First-principles data

Al2B2P3Sb(11-20) (R3m), 9.1-Å-thick slab by r²SCAN → average distance from each atom to its closest neighbor 2.119 angstrom, geometric slab thickness excluding atomic radii 8.177 angstrom, smallest interatomic separation 1.874 angstrom
TiNbAlN(11-20) (P-6m2), 6.0-Å-thick slab by r²SCAN → average distance from each atom to its closest neighbor 2.193 angstrom, geometric slab thickness excluding atomic radii 4.463 angstrom, smallest interatomic separation 1.923 angstrom
In6TeS2Se3 (Cm), sheet, 1 layer by r2SCAN+D3(BJ) → average distance from each atom to its closest neighbor 2.602 angstrom, vertical distance between the top and bottom atoms 5.659 angstrom, lattice parameter a 4.024 angstrom, lattice constant b 20.78 angstrom
CoAl12(001) (Im-3), 7.4-Å-thick slab by r²SCAN → average distance from each atom to its closest neighbor 2.593 angstrom, geometric slab thickness excluding atomic radii 6.412 angstrom, smallest interatomic separation 2.485 angstrom
TaNbSn (I4mm), (100) surface, 7.0 Å film by r²SCAN → average distance from each atom to its closest neighbor 2.759 angstrom, geometric slab thickness excluding atomic radii 5.694 angstrom, smallest interatomic separation 2.681 angstrom
PdNi4Cu4 (I4/mmm), (100) surface, 7.6 Å film by r²SCAN → average distance from each atom to its closest neighbor 2.409 angstrom, geometric slab thickness excluding atomic radii 6.191 angstrom, smallest interatomic separation 2.281 angstrom
Hf3TiBi4 (Pmmn), sheet, 1 layer by r2SCAN+D3(BJ) → average distance from each atom to its closest neighbor 2.977 angstrom, vertical distance between the top and bottom atoms 4.698 angstrom, lattice parameter a 5.221 angstrom, lattice constant b 10.40 angstrom
Sr2In3(100) (Fdd2), 5.6-Å-thick slab by r²SCAN → average distance from each atom to its closest neighbor 3.105 angstrom, geometric slab thickness excluding atomic radii 4.464 angstrom, smallest interatomic separation 2.889 angstrom
HfMn2P2(100) (I4/mmm), 7.6-Å-thick slab by r²SCAN (remark: doubtful) → average distance from each atom to its closest neighbor 2.327 angstrom, geometric slab thickness excluding atomic radii 6.162 angstrom, smallest interatomic separation 2.173 angstrom
BiSbTe3 (P21/m), two-dimensional crystal, layer count 2 by r2SCAN+D3(BJ) → average distance from each atom to its closest neighbor 3.016 angstrom, vertical distance between the top and bottom atoms 17.93 angstrom, average interlayer spacing 10.46 angstrom
Fe6Co, slab cut parallel to the (11-20) plane, approximately 10 Å thick, {321} in cubic notation, with aluminum replacing the outermost iron by GGA-PBEsol → average distance from each atom to its closest neighbor 2.394 angstrom, vertical distance between the top and bottom atoms 9.789 angstrom, substituent–host nearest-neighbor distance in the film 2.439 angstrom
Mg4PdBi(001) (C2/c), 7.9-Å-thick slab by r²SCAN → average distance from each atom to its closest neighbor 2.694 angstrom, geometric slab thickness excluding atomic radii 6.783 angstrom, smallest interatomic separation 2.616 angstrom
BaAg2AlSe4(001) (I222), 12.0-Å-thick slab by r²SCAN → average distance from each atom to its closest neighbor 2.557 angstrom, geometric slab thickness excluding atomic radii 10.81 angstrom, smallest interatomic separation 2.367 angstrom
Ag2PO4(001) (Fddd), 14.8-Å-thick slab by GGA-PBEsol → average distance from each atom to its closest neighbor 1.714 angstrom, geometric slab thickness excluding atomic radii 13.84 angstrom, smallest interatomic separation 1.539 angstrom
Ti3ZnAl(001) (Cmcm), 7.8-Å-thick slab by r²SCAN → average distance from each atom to its closest neighbor 2.725 angstrom, geometric slab thickness excluding atomic radii 5.856 angstrom, smallest interatomic separation 2.680 angstrom
InAl5 (P4/mmm), (110) surface, 4.2 Å film by r²SCAN → average distance from each atom to its closest neighbor 2.859 angstrom, geometric slab thickness excluding atomic radii 2.754 angstrom, smallest interatomic separation 2.816 angstrom
Sc6Sb3AsSe2(010) (C2/m), 17.7-Å-thick slab by r²SCAN → average distance from each atom to its closest neighbor 2.753 angstrom, geometric slab thickness excluding atomic radii 16.61 angstrom, smallest interatomic separation 2.612 angstrom
KLiZnTe2(100) (I-4m2), 4.3-Å-thick slab by r²SCAN → average distance from each atom to its closest neighbor 2.753 angstrom, geometric slab thickness excluding atomic radii 4.988 angstrom, smallest interatomic separation 2.540 angstrom
K2NaTiOF5(100) (I4mm), 11.7-Å-thick slab by HSE → average distance from each atom to its closest neighbor 2.101 angstrom, geometric slab thickness excluding atomic radii 11.20 angstrom, smallest interatomic separation 1.681 angstrom
scheelite-type LiBiF4(101), 9.6-Å-thick slab by HSE → average distance from each atom to its closest neighbor 1.967 angstrom, geometric slab thickness excluding atomic radii 8.422 angstrom, smallest interatomic separation 1.807 angstrom
Ba2Ir2BGe2(010) (C2/m), 10.7-Å-thick slab by r²SCAN → average distance from each atom to its closest neighbor 2.401 angstrom, geometric slab thickness excluding atomic radii 9.007 angstrom, smallest interatomic separation 1.930 angstrom
Pt2Cu3(110) (P42/m), 8.2-Å-thick slab by r²SCAN → average distance from each atom to its closest neighbor 2.510 angstrom, geometric slab thickness excluding atomic radii 7.201 angstrom, smallest interatomic separation 2.438 angstrom
Fe (Fm-3m), (001) surface, 6.8 Å film by GGA-PBEsol → average distance from each atom to its closest neighbor 2.422 angstrom, geometric slab thickness excluding atomic radii 5.781 angstrom, smallest interatomic separation 2.422 angstrom
RhBr3 (C2/m), sheet, 4 layers by HSE06+D3 → average distance from each atom to its closest neighbor 2.474 angstrom, vertical distance between the top and bottom atoms 21.56 angstrom, average interlayer spacing 6.256 angstrom
Ti3FeIr2(101) (P4/mmm), 11.2-Å-thick slab by r²SCAN → average distance from each atom to its closest neighbor 2.524 angstrom, geometric slab thickness excluding atomic radii 10.33 angstrom, smallest interatomic separation 2.351 angstrom
NbCo2Cu(110) (Fm-3m), 8.2-Å-thick slab by r²SCAN → average distance from each atom to its closest neighbor 2.435 angstrom, geometric slab thickness excluding atomic radii 6.578 angstrom, smallest interatomic separation 2.418 angstrom
IrRhCo2 (I-4m2), (100) surface, 7.2 Å film by r²SCAN → average distance from each atom to its closest neighbor 2.534 angstrom, geometric slab thickness excluding atomic radii 5.536 angstrom, smallest interatomic separation 2.517 angstrom
Ti2PdCu2(110) (P4/nmm), 9.0-Å-thick slab by r²SCAN → average distance from each atom to its closest neighbor 2.540 angstrom, geometric slab thickness excluding atomic radii 6.876 angstrom, smallest interatomic separation 2.503 angstrom
CaTaIr (P4/nmm), (101) surface, 7.5 Å film by r²SCAN → average distance from each atom to its closest neighbor 2.704 angstrom, geometric slab thickness excluding atomic radii 6.490 angstrom, smallest interatomic separation 2.412 angstrom
MgPd3P, slab cut parallel to the (010) plane, ~8 Å thick, indexed on the ordered crystal's axes, outermost Mg replaced by Zn by GGA-PBEsol → average distance from each atom to its closest neighbor 2.357 angstrom, vertical distance between the top and bottom atoms 6.109 angstrom, substituent–host nearest-neighbor distance in the film 2.556 angstrom
Cs2Pt2NiSe4(110) (Fmmm), 11.3-Å-thick slab by r²SCAN → average distance from each atom to its closest neighbor 2.640 angstrom, geometric slab thickness excluding atomic radii 9.425 angstrom, smallest interatomic separation 2.315 angstrom
VNi(110) (P4/mmm), 5.3-Å-thick slab by r²SCAN → average distance from each atom to its closest neighbor 2.445 angstrom, geometric slab thickness excluding atomic radii 3.422 angstrom, smallest interatomic separation 2.431 angstrom